Computed values

Crystal; Space group; Case; Theory; Remark; Calculated electronic band gap [eV]; observed
Ge3Si3C2; Pm; -; HSE06; -; 0.00; -
Ga₄AsSb₃; I4̄2m; -; HSE06; -; 0.78; GaAs0.25Sb0.75 (alloy, F-43m): band gap = 0.68 eV (polycrystal, 300 K, optical)
Ag₂CdGeTe₄; I4̄2m; -; PBEsol; -; 0.00; -
HfTiRh₆; P4/mmm; -2.4% biaxial strain in the (001) plane; r2SCAN; -; 0.00; -
YAgSSe; P2₁; at 2 GPa; PBEsol; -; 0.94; -
SnHgSe₂; I4̄2d; -; HSE06; -; 0.92; -
bismuth triselenide; P31c; -1% biaxial strain in the (10-10) plane; HSE06; -; 1.23; unstrained Bi2Se3 (tetradymite, R-3m): band gap = 0.27 eV (298 K)
ZrNbC; P3̄m1; -; r2SCAN; -; 0.00; -
Ge₃As₂Sb; C2/m; +3% biaxial strain in the (001) plane; optPBE-vdW; doubtful: the gap is so narrow that the bands may be crossed or inverted; 0.05; -
Mn₂Pd₃; I4/mmm; spins parallel; MS-B86bl; -; 0.00; -
InAl₂As₃; Imm2; -1% uniaxial strain along [001]; HSE06@PBE; -; 1.86; -
SrPdS; I4₁md; -; HSE06; -; 0.91; -
Hf₂Ag₂ZnF₁₄; C2/m; at 7.5 GPa; r2SCAN50; -; 3.04; -
KS₃; C2; -; B1WC; -; 2.78; -
Ce2CN2O2; P-3m1; -; HSE06; doubtful; 2.31; -
NbW₂Mo₄; C2/m; at 8 GPa; r2SCAN; -; 0.00; -